Computed values

Compound; System; Functional; Remark; BE(Ga 2p3/2) relative to E_vac of the surface prior to adsorption (single-line experimental calibration) [eV]
bare β-Ga2O3(010); "surface Ga atom (bonded to 2 O, and to 2 F of the adsorbate; 0.2 Å below the adsorbate-free surface's top heavy atom) beside reacted NF3 (split into NO (with O from the slab, with no bond to the surface) and 3 × F (on Ga)), coverage 0.73 per nm²"; PBEsol ΔSCF on r2SCAN+rVV10 geometries; "its lab check passed, but had no case like this; the surface is metastable, as it has a lower form; its calibration, in a metal, may not carry over; other products may be lower"; 1124.09